## Ca5NbN5 (Pbcm)
DFT-r2SCAN results
G: 46 GPa
Young modulus: 118 GPa

## Sc$_{4}$GeS$_{2}$(130) surface (Cmcm)
DFT-r2SCAN results
work function φ: 3.5 eV